Computed values

[PET-OMAD-S (machine-learned potential)] rhombohedral Cs1 La1 S2 (space group R-3m, no. 166), biaxially strained by +2% in the (0001) plane (remark: without LO-TO splitting): highest Γ-point phonon frequency = 207 cm^-1
[LDA] orthorhombic Br2 S1 Sr2 (space group Ibam, no. 72) (remark: doubtful: it relaxed to a cell whose proportions differ from the given one's by over 8%): E_f = -2.5 eV per atom
[PBEsol] monoclinic Co1 Pd4 Pt1 Si3 (space group Pm, no. 6), [001], [010] shear strain component = +6.75%: D(E) averaged from about 0.2 eV below to about 0.2 eV above E_F = 0.477 states/eV per atom, spin polarisation near the Fermi level = -40.10 %, largest local magnetic moment (spin contribution) = 0.808 μ_B, strain-induced change in total energy = 20.50 meV atom⁻¹, τ = 7.056 GPa
[HSE06@PBE] monoclinic ordered Hf0.6Zr0.4S2 (space group C2/m, no. 12), uniaxial strain ∥ [010]: +2%: calculated bandgap = 1.7 eV